Simulation summary

Au4SiSb (space group No. 2) / r2SCAN meta-GGA / principal component of the electric field gradient at the silicon site: 2.14 ×10²¹ V/m² / asymmetry parameter of the electric field gradient at Si: 0.84 / principal component of the electric field gradient at the antimony site: 15.9 ×10²¹ V/m² / asymmetry parameter of the electric field gradient at Sb: 0.70 / modulus of the antimony nuclear quadrupole coupling e²Qq/h: 208 MHz / highest NQR transition frequency for Sb: 57.9 MHz
Sc6Bi5Sb (space group No. 12) / r²SCAN+rVV10 / reflectivity (450 nm): 47 % / reflectivity (550 nm): 46 % / reflectivity (633 nm): 47 % / reflectivity (650 nm): 47 %